{"compound": "aqueous cleavage of the Si-Si bond of SiH2(OH)-SiH2BH3⁻ (a cluster model of boron-doped silicon) by HF2⁻", "system": "3 further explicit waters, etchant at 1 mol/L, associative path", "method": "PBE0-D3(BJ)/SMD//B3LYP-D4", "remark": "this method missed its lab check; continuum solvation is poor at so high a charge", "activation free energy at 25 °C (largest rise from the reactants or any earlier minimum) [kJ mol⁻¹]": 129.3, "lg(k/s⁻¹) per bond from Eyring theory at 25 °C and c(etchant) = 1 mol/L": -9.9}
{"compound": "the aqueous cleavage of the Si-O bond of Si(OSiH3)2F-OSiH3 (a cluster model of SiO2) by F⁻ with NH4⁺", "system": "3 further explicit waters, etchant at 1 mol/L, its parts already together, associative path", "method": "r2SCAN-D4/SMD//B3LYP-D4", "remark": "this method missed its lab check", "activation free energy at 25 °C (largest rise from the reactants or any earlier minimum) [kJ mol⁻¹]": 56.1, "log₁₀(k_TST/s⁻¹) per bond (25 °C, [preassociated etchant] = 1 M)": 3.0}